Computed values

According to HSE06, S on O's site in Cu2O [Pn-3m] has a nearest-neighbour S–Cu distance, charge state 0 of 2.09 angstrom and a displacement of S from the lattice site in charge state 0 of 0.02 angstrom.